According to r2SCAN on r2SCAN+rVV10 geometries, an O atom (in C10H11HfO; bonded to H and Hf; accepting an H bond from O, donating an H bond to O) of the adsorbed product of the step O-Hf(C5H5)2Cl* + H2O → O-Hf(C5H5)2(OH)* + HCl (earlier: HfCp2Cl2 binds at O-H and loses Cl as HCl) on SiO$_2$(101) (α-cristobalite, single SiOH: 4.9 nm⁻²) (coverage 0.61 × 10¹⁴ cm⁻²) (remark: the product may have lower forms) has a ground-state Bader charge of O of -1.27 e, a net Bader charge of the core-ionized oxygen atom, core-hole charge included of -0.78 e and a ΔN$_{Bader}$ of the adsorbate (core-hole state minus ground state, overestimates charge transfer) of 0.14.